First-principles data

Compound; Space group; System; Method; Result
ordered ZnTe0.5Se0.5; Cm; +0.8% isotropic strain within the (001) plane; PBEsol; "energy relative to the unstrained structure 0.408 meV per atom; ⟨σ∥⟩ (tension positive) 0.271 GPa"
Pb4SSe2Te; R3m; -; PBEsol; ΔEf -0.50 eV per atom
Sc2InAlN4; Cmmm; -; TM; volume per atom 11.0 Å^3/atom
AgAs2Ba2Cu; P-6m2; -; SevenNet-0 (machine-learned potential); "Voigt–Reuss–Hill shear modulus 17.86 GPa; Young's modulus (Voigt–Reuss–Hill average) 47.09 GPa; elastic constant C11 74.00 GPa; elastic constant C12 40.10 GPa; elastic constant C13 27.31 GPa; elastic constant C33 58.79 GPa"
SrZn3S4; P4/mmm; -; r2SCAN+D3(BJ); ΔEf -1.04 eV per atom
AgHg2GaS4; I-42m; +2% biaxial strain in the (001) plane; PET-OMat-S (machine-learned potential); volume per atom 24.7 Å^3/atom
Cr4IrRh3; I4/mmm; -; PBEsol; "isotropic aggregate VS 3.850 km/s; ΘD (elastic) 548.8 K"
La3BiAs2; Immm; -; HSE06; ΔEf -1.61 eV per atom